DFT results

La$_2$PdAs$_2$ (P6$_3$/mmc), La$_{i}$ (q = 0), 30-atom host supercell by PBEsol -> density of states within about 0.4 eV of the Fermi level 0.330 states/eV per atom
YRu$_2$ (P6$_3$/mmc) by MS1 -> theoretical band gap 0.00 eV [measured: band gap 0 eV (C14, a metal, no gap)]
Sc$_2$InAl$_2$N$_5$ (Imm2), Sc$_{Al}$ (q = 0) (site 1 of 2), 50-atom host supercell by HSE06 -> mean outward shift of the defect site's first shell of neighbours 0.088 Å, largest shift of a host atom 0.109 Å
Nb$_5$AlSn$_2$ (I4/mcm), (101) surface plane, t$_{film}$ = 9.2 Å by HISS (remark: doubtful: it includes the strain energy of another functional's geometry) -> surface energy 2.04 J/m2
Y$_3$SeS$_2$ (P-3m1), N$_{i}$ (q = 0), 24-atom host supercell by HSE12 -> density of states within about 0.4 eV of the Fermi level 0.320 states/eV per atom
trirutile-type MgBi$_2$O$_6$, Cr$_{Bi}$, sublattice concentration 1/8 by r2SCAN+rVV10 -> substitution energy -2.17 eV
La$_2$NiTiO$_6$ (P2$_1$/c), (010) surface plane, t$_{film}$ = 8.3 Å by PBEsol -> surface energy 1.16 J/m2
wolframite-type MgWO$_4$, Rh$_{W}$, sublattice concentration 1/8 by vdW-DF-cx (remark: doubtful: it includes the strain energy of another functional's geometry) -> substitution energy 8.04 eV